Within PBEsol ΔSCF on r2SCAN geometries, the hydrogen–boron complex (H_i–B_Be) in wurtzite BeO (charge -2, atom: Be with 3 O at 1.56 to 1.71 Å, 1 B at 1.85 Å and 1 Be at 2.09 Å, 1.9 Å from the defect) (remark: such values missed their lab check, which had only other elements) is found to have an EB(Be 1s) − EB(Be 1s, perfect crystal) of -3.16 eV.